With transition-state theory on HSE06-D3(BJ)//r2SCAN+rVV10, we obtain for the reaction O-H* + HfCp2Me2 → O-Hf(C5H5)2Me* + CH4 (HfCp2Me2 = bis(cyclopentadienyl)dimethylhafnium) at a full inhibitor layer of (dimethylamino)trimethylsilane (bound by SiMe3(NMe2) + H* → SiC3H9* + C2H7N; 2.8 per nm²) on amorphous SiO2 with 4.1 OH per nm² (1.45 nm² cell, gas at 10 Pa) (remark: not checked against measurements; an upper limit; from a constrained structure, not a true saddle; one patch of a glass that a learned potential made; the slab has a lower form; the true top may be higher; with estimated vibrations) an activation energy for reaction out of the adsorbed state from the Arrhenius equation at 250 °C of 2.60 eV, a base-10 logarithm of the unimolecular rate constant from the adsorbed state in s⁻¹ at 250 °C of -13.0 and a log10 γ (γ = reaction probability per collision) at 250 °C of -25.6.